First-principles data

TiTaSi (P4/nmm) / PET-MAD-S 1.6 (machine-learned potential) / bulk modulus: 153 GPa
CaIrGa₃ (I4mm) / DFT-PBEsol / bulk modulus: 81 GPa